Calculated properties

Q: What does PBEsol (partly with r2SCAN force constants) + T-matrix and Boltzmann transport give for Cl_C in 4H-carborundum (P6₃mc) (4H, hex. C site, net charge -1, excl. free-carrier scattering, orientation avg.) (remark: the same calculation in r2SCAN missed its lab check on dopants that give free carriers; the defect's scattering is probably a little low; from a small supercell, whose images affect the defect strongly)?
A: The lattice heat conductivity for 1 × 10¹⁷ defects per cubic centimetre at room temperature is 424 W m-1 K-1, the κ_L at room temperature with 1 × 10¹⁸ defects/cm³ is 412 W m-1 K-1, the k_L (300 K, defect conc. 1e19 cm⁻³) is 336 W m-1 K-1, the lattice contribution to the thermal conductivity at room temperature with 1 × 10²⁰ defects per cm³ is 187 W m-1 K-1 and the phonon heat conductivity for 1 × 10²¹ defects per cubic centimeter at room temperature is 86.3 W m-1 K-1.